First-principles data

r2SCAN meta-GGA gives Sr2Pt8Ge [Amm2] a L* of 82, a CIELAB a* of 0.00, a CIELAB b* (+ yellow, − blue) of 4 and a chroma in the CIE L*a*b* colour space of 4. r2SCAN+U predicts that SnPuRa2O6 [#225] has a Sn 5p electron count per atom (filled states) of 1.0, a mean energy of the filled tin 5p states measured from the valence band edge of -4.22 eV, an O 2p electron count per atom (filled states) of 5.0 and a mean energy of the filled oxygen 2p states measured from the valence band edge of -2.46 eV. r2SCAN+U predicts that Fe2CeSr3O9 [#164] has a g(EF) of 0.069 per eV per atom. r2SCAN meta-GGA predicts that CaSr2Li4Sb4 [#71] has a volume of 25.1 Å3/atom. r2SCAN+rVV10 gives TaCl2F2 [Immm] an electron density-of-states effective mass of 4.7 m_0, a conduction band effective density of states Nc at 300 K of 2.6e+20 per cm³, a ΔE to next CB of 0.36 eV, an effective mass of a hole (m*h) of 6.6 m_0, a m*_DOS,h of 19 m_0 and an effective DOS Nv (T = 300 K) of 2.1e+21 per cm³. r2SCAN+rVV10 gives BeTlCl3 [#12] a formation energy from the elements of -1.55 eV per atom. r2SCAN meta-GGA gives Pd2O3 [#65] a R(450 nm) of 39 %, a R(550 nm) of 43 %, a R(633 nm) of 49 % and a R(650 nm) of 51 %. r2SCAN meta-GGA predicts that Sn4CuPd [#140] has a Sn 5p electron count per atom (filled states) of 2.5 and a centre of gravity of the occupied Sn 5p states with respect to the Fermi energy of -3.68 eV.